dissociation of adsorbed H2 into 2 H adatoms on Mo(321) at a Cp coverage of 2.4 nm⁻², surface cell area 1.67 nm² / harmonic transition-state theory on rev-vdW-DF2 (remark: this method missed its lab check on clean surfaces' barriers; the layer has a lower arrangement that the search missed) / base-10 logarithm of the forward reaction rate constant in s⁻¹ at 200 °C 12.8 / base-10 logarithm of the forward reaction rate constant in s⁻¹ at 300 °C 12.9 / base-10 logarithm of the forward reaction rate constant in s⁻¹ at 400 °C 12.9 / 300 °C reverse rate constant per site at unit coverages, log10(k/s⁻¹) 4.8 / log10(reaction probability per collision from the gas) at 300 °C, site blocking by the layer ignored 0.0
reaction Mo(N(CH3)2)4* → Mo(N(CH3)2)3* + N(CH3)2* on Si-terminated tetragonal MoSi2(112) precovered with 4.8 H per nm², surface cell area 1.65 nm² / harmonic transition-state theory on r2SCAN+rVV10//rev-vdW-DF2 (remark: the same calculation in rev-vdW-DF2 missed its lab check on clean surfaces' barriers; the saddle has no imaginary mode on a rigid slab; the surface itself rearranges; may be too fast, as any rise to the separated fragments isn't counted) / base-10 logarithm of the forward reaction rate constant in s⁻¹ at 200 °C 7.7 / base-10 logarithm of the forward reaction rate constant in s⁻¹ at 300 °C 8.7 / base-10 logarithm of the forward reaction rate constant in s⁻¹ at 400 °C 9.5